Simulation summary

Within r²SCAN+rVV10, MgCu2-type HfMo2(100)/body-centered cubic W(111), coincidence cell 4 is found to have a work of separation of 5.51 J/m², a shortest distance across of 2.58 Å and a contact potential of -0.476 eV. cubic ThN(110)/rhombohedral Sr2NBr(10-11), coincidence cell 2 was studied in r²SCAN+rVV10 (remark: this method failed a lab check: work of separation), where its work of separation equals 1.11 J/m². hexagonal Ti(10-10)/cubic NaBr(100) was studied in r²SCAN+rVV10 (remark: this method failed a lab check: work of separation), where its work of separation equals 0.556 J/m². Within r²SCAN+rVV10, tetragonal WO3(001)/zinc-blende BN(110) is found to have a work of separation of 0.499 J/m², a shortest distance across of 1.56 Å and an interface dipole of -1.26 eV. Pmn21 Ag3PS4(100) on R-3m KYS2(0001) was studied in r²SCAN+rVV10, where its work of separation equals 0.722 J/m², its shortest distance across equals 2.53 Å and its interface dipole equals 3.14 eV. 3C-Ag(111)/Mn5Si3-type Ti5Si3(0001) was studied in r²SCAN+rVV10, where its work of separation equals 2.44 J/m², its shortest distance across equals 2.56 Å and its contact potential equals 1.71 eV. Within r²SCAN+rVV10, rhombohedral Sb(0001)/cubic CsAu(110) (remark: this method failed a lab check: work of separation) is found to have a work of separation of 0.438 J/m². tetragonal Si3Ge(112) [diamond structure (110)]/cubic Cu3TaSe4(110) was studied in r²SCAN+rVV10, where its work of separation equals 1.02 J/m², its shortest distance across equals 2.29 Å and its interface dipole equals 0.880 eV. P-3m1 Co2AlSi2(0001) on P6/mmm LaZn5(10-10) was studied in r²SCAN+rVV10, where its work of separation equals 2.59 J/m², its shortest distance across equals 2.33 Å and its contact potential equals 1.03 eV. Within r²SCAN+rVV10, bct In(110)/monoclinic In2Ge2O7(010) (remark: this method failed a lab check: work of separation) is found to have a work of separation of 1.33 J/m². R-3m RbTmO2(0001) on P63/mmc MoSe2(0001) was studied in r²SCAN+rVV10, where its work of separation equals 0.327 J/m², its shortest distance across equals 3.73 Å and its interface dipole equals -2.92 eV. Within r²SCAN+rVV10, I4/mmm WSi2(101) on Fddd TiSi2(010) is found to have a work of separation of 2.78 J/m², a shortest distance across of 2.28 Å and a contact potential of 0.797 eV.